Simulation summary

ZnSnO3 (space group R3c) by HSE06 hybrid DFT (remark: doubtful: it includes the strain energy of another functional's geometry) => relative total energy (R32 phase taken as zero) -24.94 meV per atom
KBe$_{2}$BO$_{3}$F$_{2}$ (space group R32), started as C2 by PBE+D3 => relative total energy (R32 phase taken as zero) 0.000 meV per atom
silver sulfoiodide (Ag$_{3}$SI) (space group Pm-3m) by DFT (PBEsol) (remark: doubtful: it includes the strain energy of another functional's geometry) => relative total energy (R32 phase taken as zero) 51.19 meV per atom
tin(IV) oxide (SnO$_{2}$) (space group P6$_{2}$22) by rigid-ion Morse (force field) => relative total energy (R32 phase taken as zero) -95.76 meV per atom
TiAlO3 (space group R-3, no. 148) by SevenNet-0 (machine-learned potential) => relative total energy (R32 phase taken as zero) -17.88 meV per atom
ilmenite cadmium metastannate by SevenNet-l3i5+D3(BJ) (machine-learned potential) => relative total energy (R32 phase taken as zero) -43.98 meV per atom